cotunnite-type PbF$_2$, (010) face, 3.9 Å film | r2SCAN (remark: doubtful: it includes the strain energy of another functional's geometry) | surface energy per unit area 0.27 J/m²
ScTaGa$_2$As$_2$ (F222, orthorhombic), (110) face, 4.4 Å film | SevenNet-0 (machine-learned potential) | surface energy per unit area 0.54 J/m²
In3GaSb4 (Cm), (010) surface, 4.6 Å film | vdW-DF-cx (remark: doubtful: it includes the strain energy of another functional's geometry) | surface energy per unit area 0.45 J/m²
AgAl (P$\bar{6}$m2, hexagonal), (11$\bar{2}$0) face, 8.8 Å film | PBEsol | surface energy per unit area 1.09 J/m²
beta-SbO$_2$ (C2/c, monoclinic), (001) face, 14.3 Å film | MACE-MPA-0 (machine-learned potential) | surface energy per unit area 1.19 J/m²
ZrSi2-type HfGe$_2$, (001) face, 7.5 Å film | PET-OMat-S (machine-learned potential) | surface energy per unit area 1.16 J/m²
MgZn$_4$SSe$_4$ (R3m, rhombohedral), (11$\bar{2}$0) face, 4.0 Å film | vdW-DF-C09 (remark: doubtful: it includes the strain energy of another functional's geometry) | surface energy per unit area 0.53 J/m²
Ru$_2$CSi (P2$_1$, monoclinic), (100) face, 8.8 Å film | PET-MAD-S 1.6 (machine-learned potential) | surface energy per unit area 2.18 J/m²
IrPd (P4/mmm, tetragonal), (110) face, 7.8 Å film | PBE | surface energy per unit area 2.09 J/m²
SrInAl2Sb (P3m1), (11-20) surface, 9.0 Å film | PET-OMAD-S (machine-learned potential) | surface energy per unit area 0.47 J/m²
L11 NiCu (R$\bar{3}$m, rhombohedral), (11$\bar{2}$0) face, 3.7 Å film | LDA (remark: doubtful: it includes the strain energy of another functional's geometry) | surface energy per unit area 2.61 J/m²
rutile TiO2 (P42/mnm), (110) surface, 13.0 Å film | PBEsol | surface energy per unit area 0.53 J/m²; vs measured: TiO2 (rutile, P42/mnm): mean surface energy 2.2 J/m² (anhydrous surface)
YSc$_4$N$_5$ (C2/m, monoclinic), (100) face, 9.4 Å film | PBE | surface energy per unit area 2.76 J/m²
Y2ScInN4 (P4mm), (110) surface, 7.1 Å film | SCAN (remark: doubtful: it includes the strain energy of another functional's geometry) | surface energy per unit area 1.04 J/m²
LaRu$_2$Si$_2$ (I4/mmm, tetragonal), (100) face, 4.2 Å film | r2SCAN (remark: doubtful: it includes the strain energy of another functional's geometry) | surface energy per unit area 2.11 J/m²
TaMoC2 (P-6m2), (11-20) surface, 7.4 Å film | r2SCAN | surface energy per unit area 3.09 J/m²